Compound & Symmetry & System & Functional & Remark & Highest zone-center phonon [cm-1] \\
\hline
CsCdZn$_{3}$As$_{3}$ & Pmm2, orthorhombic & - & DFT (PBEsol) & without LO-TO splitting & 211 \\
Be$_{6}$S$_{5}$O & P31m, trigonal & +1.6% biaxial strain in the (0001) plane, other dimensions held & PBEsol+D3(BJ) & without LO-TO splitting & 678 \\